The reaction O-H* + RuCp2 → O-Ru(C5H5)* + CpH (RuCp2 = bis(cyclopentadienyl)ruthenium) on amorphous SiO$_{2}$ surface bearing 4.1 OH groups per nm² (1.45 nm² supercell, gas pressure 10 Pa) was studied in transition-state theory on ωB97M-V//r2SCAN+rVV10 (remark: r2SCAN+rVV10 missed its lab check on sticking probabilities; one patch of a glass that a learned potential made; the adsorbed and transition states count from slightly different forms of the surface; the reference surface relaxed to a lower form; the slab has a lower form), where its Arrhenius E$_{a}$ of the reaction from the adsorbed state at 250 °C equals 1.80 eV and its log10 of the forward rate constant from the adsorbed state (s⁻¹) at 250 °C equals -5.4.